Formula, Space group, Theory, Result
Li5Cr6O12, No. 15, r²SCAN+U, mean atomic volume 9 Å3/atom
ScSiO3, No. 12, DFT (r2SCAN), formation energy from the elements -3.3 eV/atom